Calculated properties

Q: What does HSE give for a pair made of an Al atom occupying a Si lattice site and a Si-on-Hf antisite in hafnium(IV) silicate (HfSiO4) (space group #141) (charge -2, spin 1/2, about C1 symmetry, nucleus: O with 1 Si at 1.67 Å, 1 Al at 1.75 Å and 1 Hf at 2.22 Å, 1.67 Å from the atom with the most spin)?
A: The ¹⁷O principal hyperfine coupling constant (smallest in magnitude) is -47.6 MHz, the oxygen-17 hyperfine interaction tensor eigenvalue with the middle absolute value is -48.2 MHz, the largest-magnitude principal value of the ¹⁷O hyperfine tensor is -73.9 MHz and the core-polarization contribution to the ¹⁷O isotropic hyperfine coupling constant is 5.90 MHz.

Q: What does HSE06-D3(BJ) on r2SCAN+rVV10 geometries give for a bilayer of PtSSe (S-Pt-Se from the bottom) on PtSSe (Se-Pt-S from the bottom) in AcB BcA stacking (sites lettered from the bottom, anions in capitals) (remark: not checked against measurements; sensitive to the layer spacing, which this method didn't relax)?
A: The energy relative to AcB CaB stacking is 196.16 meV per unit cell.

Task: estimate the rev-vdW-DF2 result for the reaction Zr(CH3O)(MeCp)2(CH3)* + H* → Zr(CH3O)(MeCp)(CH3)* + MeCpH* on Al-terminated D023-ZrAl3(110) (MeCpH: 1-methylcyclopentadiene) (remark: this method missed its lab check; the path may rise further; only an estimate, as no saddle converged).
Answer: ΔE‡ from the separately adsorbed reactants 1.56 eV

Q: What does r2SCAN+rVV10 give for the reaction NH2* → NH* + H* (decomposition of an adsorbed fragment; the group's H moves to a surface C atom that is two bonds from its site) at two neighbouring top atoms (C-NH2 and bare C) on otherwise H-covered diamond(111) surface (0.88 nm² cell) (remark: charges from the smooth valence density)?
A: The Bader charge on the reacting C atom in the transition state is -0.12 e, the Bader charge on the reacting N atom in the transition state is -0.96 e and the Bader charge on the reacting H atom in the transition state is 0.20 e.

Q: What does GGA-PBEsol give for Mn_5/(2×2)-O/Ru(0001) (θ_O = 0.25 ML, O at hcp sites) (unreacted with the surface) (remark: the same calculation in r2SCAN+rVV10 missed its lab check; a larger cell may hold a lower, longer shape; rests on an intact structure that is metastable against reacting with the surface)?
A: The E(heaped or upright) − E(flat-lying) is 0.61 eV.

Task: estimate the r²SCAN result for a Zn atom (bonded to 4 O; to 3 O without the defect; 3.65 Å from the defect) at an O vacancy (charge +2; the missing O was bonded to 3 In and 1 Zn; nearest metals In at 2.5 Å, In at 2.6 Å, Zn at 2.7 Å, In at 2.9 Å and In at 3.4 Å) in amorphous indium gallium zinc oxide with an atomic ratio of In:Ga:Zn = 3:1:1 (remark: such values missed their lab check; a learned potential made the glass).
Answer: zinc-67 quadrupolar coupling C_Q -24.8 MHz and EFG asymmetry parameter η 0.84

Q: What does HSE06 ΔSCF on r2SCAN geometries give for a pair made of a Sc atom occupying a Hf lattice site and a Sn atom occupying a Hf lattice site in monoclinic hafnium(IV) oxide (space group #14) (charge -1, atom: O with 1 Sn at 2.08 Å, 2 Hf at 2.16 to 2.21 Å and 1 Sc at 2.33 Å, 2.1 Å from the defect) (remark: such values missed their lab check)?
A: The O 1s core-level shift relative to the same site in the perfect crystal is -0.24 eV and the ΔE_B(O 1s) relative to the perfect-crystal O site average is 0.02 eV.

Q: What does TASK give for an H atom in an interstitial position near the boundary between orthorhombic HfO2(100) and amorphous Al2O3 (3.6 Å into the amorphous Al2O3 from interface 1, bonded to 1 O at charge +1, bonded to 2 Al at charge -1) (remark: one site in one model; includes a wider rearrangement of the stack; the same calculation in HSE06 missed its lab check)?
A: The position of the +1/-1 level above the valence-band top of orthorhombic HfO2 is 3.35 eV.

Task: estimate the r2SCAN + T-matrix and Boltzmann transport result for As in an interstitial position in 4H-carborundum (4H polytype, charge +5, no free-carrier scattering, 1e20 defects/cm³, averaged over directions) (remark: this method missed its lab check on dopants that give free carriers; the defect's scattering is probably a little low).
Answer: lattice thermal conductivity κ_L at room temperature with the defect modeled as a massless force-constant perturbation 240 W m-1 K-1

Task: estimate the r²SCAN result for Bi on Ga's site in zinc-blende GaAs (space group F-43m) (net spin 0 μB at charge +2 and 1 μB at charge +1) (remark: this method missed its lab check).
Answer: charge-state transition level (+2/+1) referenced to the VBM 0.07 eV and charge-state transition level (+2/+1) under the CBM 0.89 eV

Q: What does r²SCAN give for an O atom (bonded to 3 In; 3.06 Å from the defect) at interstitial H (charge -1; as a hydroxyl; nearest metals Zn at 2.6 Å, In at 2.6 Å, In at 2.9 Å, In at 2.9 Å and In at 3.0 Å) in amorphous In-Ga-Zn oxide (In:Ga:Zn = 2:1:2) (remark: not checked against measurements; a learned potential made the glass; it may ionize in a larger cell; metals trap two of the electrons, and in HSE06 such forms are almost never as stable as charge +1; without the cell's charged background, about 0.2 eV higher per unit of positive charge; with the core hole its sign may differ)?
A: The initial-state oxygen 1s core-electron binding energy minus its mean value in the film without defects is -0.24 eV and the O 1s binding energy shift in the initial-state approximation, relative to the same atom without the defect is -0.08 eV.

Q: What does r2SCAN+rVV10 give for Si0.5Ge0.5(100) p(2×2) buckled-dimer surface with 6.5 H atoms nm⁻² adsorbed on the initially clean surface (1.23 nm² cell) (remark: one random arrangement of the alloy; this method missed its lab check on level shifts)?
A: The ΔE_vac vs. the unmodified surface (referenced to the potential deep in the slab) is -0.32 eV.

Q: What does GGA-PBEsol give for an Al monomer at a close-packed step on Au(100)?
A: The adatom energy at the step bottom relative to the terrace is -0.092 eV.

Task: estimate the harmonic transition-state theory on optB88-vdW//rev-vdW-DF2 result for the reaction HF* + O* → OH* + F* on Al/Cu-terminated θ-CuAl2(101) (remark: the same calculation in rev-vdW-DF2 missed its lab check on barriers).
Answer: log10 of the site-normalized forward rate constant in s⁻¹ at unit coverages, 200 °C 11.2, log10 of the site-normalized forward rate constant in s⁻¹ at unit coverages, 300 °C 11.2, log10 of the site-normalized forward rate constant in s⁻¹ at unit coverages, 400 °C 11.2 and log10(k_rev/s⁻¹) at 300 °C, per site at unit coverages 5.1

Task: estimate the r2SCAN+rVV10 result for wurtzite ZnS with Mg on 16.7% of the cation sites (stress-free, one quasi-random Zn40Mg8S48 cell) (remark: not checked against measurements).
Answer: a-axis length 3.828 angstrom and c-axis lattice constant 6.265 angstrom

Q: What does binary-encounter-Bethe (BEB) theory on G0W0 levels//ωB97X-D3(BJ) give for gaseous ZnH (name: zinc monohydride) (remark: not checked against measurements)?
A: The electron-impact TICS at 50 eV is 4.01 Å², the electron-impact TICS at 70 eV is 4.12 Å², the electron-impact TICS at 100 eV is 4.00 Å², the electron-impact TICS at 200 eV is 3.41 Å², the electron-impact TICS at 500 eV is 2.31 Å² and the electron-impact TICS at 1000 eV is 1.54 Å².

Q: What does B3LYP-D4/C-PCM give for the third intermediate in the aqueous cleavage of the Si-O bond of Si-OH at a bridgehead of the cage Si(OSiH2O)3SiH (a cluster model of SiO2) by water (3 further explicit waters, in pure water, associative path; at this point: adduct)?
A: The internuclear distance of the scissile Si–O bond to the leaving group is 1.925 angstrom.

Q: What does HSE06 (partly with r2SCAN force constants) + T-matrix and Boltzmann transport give for a substitutional Ta impurity in germanium-I (charge +1, Ta relaxed off the site, like an interstitial beside a vacancy, no free-carrier scattering, 1e20 defects/cm³) (remark: the same calculation in r2SCAN missed its lab check on dopants that give free carriers; from a small supercell, whose images affect the defect strongly)?
A: The defect contribution to the mean phonon scattering rate at 0.5 THz is 0.088 ns⁻¹, the defect contribution to the mean phonon scattering rate at 1 THz is 1.7 ns⁻¹, the defect contribution to the mean phonon scattering rate at 1.5 THz is 18 ns⁻¹, the defect contribution to the mean phonon scattering rate at 2 THz is 88 ns⁻¹, the defect contribution to the mean phonon scattering rate at 3 THz is 150 ns⁻¹ and the defect contribution to the mean phonon scattering rate at 4 THz is 160 ns⁻¹.

Q: What does LAK on r2SCAN geometries give for an O atom (bonded to 2 In and 1 Zn; to 3 In and 1 Zn without the defect; 2.12 Å from the defect) at interstitial H (charge +1; as a hydroxyl; nearest metals In at 2.6 Å, In at 2.6 Å, In at 2.8 Å, Zn at 2.9 Å and Zn at 3.1 Å) in amorphous ternary oxide containing indium and zinc in a mole ratio of 1 to 1 (remark: such values missed their lab check; a learned potential made the glass)?
A: The C_Q (e²qQ/h) of ¹⁷O is 3.45 MHz.

Task: estimate the LAK on r2SCAN geometries result for an O atom (bonded to 4 Zn; 3.40 Å from the defect) at an O vacancy holding one H (charge +1; as H on metal; the missing O was bonded to 2 In and 2 Zn; nearest metals Zn at 1.9 Å, In at 2.1 Å, In at 2.2 Å, Zn at 2.7 Å and Zn at 3.4 Å) in amorphous In-Zn oxide (In:Zn = 1:2) (remark: such values missed their lab check; a learned potential made the glass; includes a lasting rearrangement of the glass).
Answer: C_Q (e²qQ/h) of ¹⁷O -3.19 MHz

Task: estimate the HSE06-D3(BJ)//r2SCAN+rVV10 result for the reaction Ti(HCOO)* + F* + HCOOH(g) → Ti(HCOO)2* + HF(g) at a top Ti atom (originally bonded to 4 O and 2 F) on fluorinated anatase TiO2(101), with 10.3 F per nm² (1.16 nm² cell) (remark: not checked against measurements).
Answer: energy of reaction for ligand uptake 0.46 eV

Q: What does PBE0-D3(BJ)//ωB97X-D3(BJ) give for the gas-phase oxidative addition Mo(CH2CHCHCH2)2 + NH3 → MoH(CH2CHCHCH2)2(NH2) (remark: the same calculation in ωB97M-V missed its lab check on transition metals' reaction enthalpies)?
A: The reaction enthalpy ΔH_r (298 K) is -88.3 kJ/mol.

Q: What does GGA-PBEsol give for Rh(V) Σ11 (113)/[1-10] symmetric tilt grain boundary, fcc Rh host with V at the boundary (one solute atom per 0.84 nm²) (remark: the same calculation in r2SCAN missed its lab check)?
A: The E_seg at the most favorable segregation site, relative to a substitutional site in bulk Rh (negative if bound) is -0.04 eV.

Q: What does LAK on r2SCAN geometries give for an O atom (bonded to 1 Ga and 2 Zn; 2.61 Å from the defect) at interstitial H (charge +1; as a hydroxyl; nearest metals Ga at 2.4 Å, Ga at 2.5 Å, Ga at 2.6 Å, Zn at 2.9 Å and Zn at 3.1 Å) in amorphous ternary oxide containing gallium and zinc in a mole ratio of 1 to 1 (remark: such values missed their lab check; a learned potential made the glass; includes a lasting rearrangement of the glass; the sign means little, as η is near 1)?
A: The C_Q (e²qQ/h) of ¹⁷O is -4.47 MHz.